DFT results

Formula & Space group & Case & Functional & Remark & Defect formation energy [eV] \\
\hline
trigonal AlB$_7$P$_6$As$_2$ & P3m1 & neutral B on the P site (B$_{P}$) (site 1 of 6), 48-atom cell, μ$_i$ = μ$_i$(pure element) & HSE06 & doubtful: it includes the strain energy of another functional's geometry & 2.66 \\
trigonal In$_3$Ga$_3$P$_2$As$_4$ & P3m1 & neutral P on the Ga site (P$_{Ga}$) (site 3 of 3), 48-atom cell, μ$_i$ = μ$_i$(pure element) & GGA-PBEsol & doubtful & 1.76 \\
Ca3Ag2Al7 & R-3m & neutral C interstitial, 48-atom cell, from the pure elements & MACE-MPA-0 (machine-learned potential) & - & 1.68 \\
tetragonal HfPd$_{14}$Ag & P4/mmm & neutral missing Pd atom (v$_{Pd}$) (site 1 of 5), 32-atom cell, μ$_i$ = μ$_i$(pure element) & optB86b-vdW & doubtful: it includes the strain energy of another functional's geometry & 1.73 \\
tetragonal Y$_2$ScAlN$_4$ & I-4 & neutral Sc on the Y site (Sc$_{Y}$) (site 1 of 2), 40-atom cell, μ$_i$ = μ$_i$(pure element) & GGA-PBEsol & - & -0.30 \\
Ga3Al4N7 & C2/m & neutral Al vacancy (site 1 of 2), 42-atom cell, from the pure elements & r2SCAN+rVV10 & doubtful: it includes the strain energy of another functional's geometry & 7.76 \\
monoclinic Ag$_5$InSn & C2/c & neutral Sn on the In site (Sn$_{In}$), 28-atom cell, μ$_i$ = μ$_i$(pure element) & HSE06 & doubtful: it includes the strain energy of another functional's geometry & 0.31 \\
Ir2Ni3Cu3Al8 & P4mm & neutral Ir vacancy (8-fold site), 32-atom cell, from the pure elements & MACE-MPA-0 (machine-learned potential) & - & 2.01 \\